First-principles data

MACE-MPA-0 (machine-learned potential) gives MnFeCo2 (P4/mmm) a heat of formation of -0.04 eV atom⁻¹.
GGA-PBE gives Au3Ag3Sn2 (Amm2) a heat of formation of -0.05 eV atom⁻¹.
r²SCAN predicts that Na3YBr6 (sodium yttrium bromide) (Fm-3m) has a heat of formation of -1.90 eV atom⁻¹.
GGA-PBEsol gives CsKAgSbCl6 (P4_2/mmc) a heat of formation of -1.28 eV atom⁻¹.
GGA-PBEsol predicts that Ta2Zr3MoC6 (P3m1) has a heat of formation of -0.71 eV atom⁻¹.
GGA-PBE predicts that ThCr2Si2-type LaCo2Si2 (I4/mmm) has a heat of formation of -0.73 eV atom⁻¹.
GGA-PBEsol predicts that Sr2HfNbO6 (P4/mmm) has a heat of formation of -3.20 eV atom⁻¹.
GGA-PBE gives Sn3O (P312) (remark: doubtful: it includes the strain energy of another functional's geometry) a heat of formation of -0.36 eV atom⁻¹.
DFT-LDA gives Hf2ZrS2Se4 (Cm) (remark: doubtful: it includes the strain energy of another functional's geometry) a heat of formation of -1.51 eV atom⁻¹.
SevenNet-l3i5 (machine-learned potential) gives Al3B3N4P2 (Amm2) (remark: doubtful: it includes the strain energy of another functional's geometry) a heat of formation of -0.40 eV atom⁻¹.
PET-OMat-S (machine-learned potential) gives HfTaTe4 (P2/m) (remark: doubtful: it includes the strain energy of another functional's geometry) a heat of formation of -0.56 eV atom⁻¹.
r²SCAN predicts that TiAl3O6 (R3) (remark: doubtful: it includes the strain energy of another functional's geometry) has a heat of formation of -3.23 eV atom⁻¹.
GGA-PBE gives In3GaP4 (Pm) a heat of formation of -0.26 eV atom⁻¹.
DFT-LDA predicts that TaNbO5 (P2/m) (remark: doubtful: it includes the strain energy of another functional's geometry) has a heat of formation of -2.97 eV atom⁻¹.
GGA-PBEsol gives Pb3STe2 (Cmmm) a heat of formation of -0.37 eV atom⁻¹.
GGA-PBEsol predicts that Mo4GaSe8 (F-43m) has a heat of formation of -0.63 eV atom⁻¹.
PBE+D3(BJ) predicts that Al3PAs2 (P3m1) has a heat of formation of -0.49 eV atom⁻¹.
DFT-LDA predicts that Ce2ZrSe6 (P-3m1) has a heat of formation of -1.41 eV atom⁻¹.
rVV10 predicts that Be4SeTe3 (P-4m2) (remark: doubtful: it includes the strain energy of another functional's geometry) has a heat of formation of -0.40 eV atom⁻¹.
PET-OMAD-S (machine-learned potential) predicts that NbWAsP3 (Cm) has a heat of formation of -0.56 eV atom⁻¹.
PBEsol+D3(BJ) gives Na2HCl (R-3m) a heat of formation of -1.17 eV atom⁻¹.
GGA-PBE gives Na2H2OS (Pm) a heat of formation of -0.97 eV atom⁻¹.
optB88-vdW gives InGa3Se4 (P3m1) (remark: doubtful: it includes the strain energy of another functional's geometry) a heat of formation of -0.54 eV atom⁻¹.
PET-OMat-S (machine-learned potential) gives Hg2ZnSe2Te (Immm) a heat of formation of -0.10 eV atom⁻¹.